DFT results

Q: What does DFT-r2SCAN give for a random substitutional alloy of MnAl0.25Ga0.75 [P4/mmm]?
A: The site-averaged size of the atomic-sphere spin moment on manganese is 3.37 Bohr magnetons.

Task: estimate the DFT-r2SCAN result for a neutral Y vacancy defect in orthorhombic Rh3Sn5Y2 [Cmc21] (lattice site 4a (0 0.33 0.02), μ_Y at the Y-rich limit).
Answer: defect formation energy without geometry optimisation 3.32 eV and net moment change 0.0 Bohr magnetons